Calculated properties

* Ti9O2N4 [P-3c1], (11-23) surface, ending in half a plane of O2N4 over 9 Ti: DFT (r2SCAN) isotropic surface stress f (tensile positive) 1.2 N/m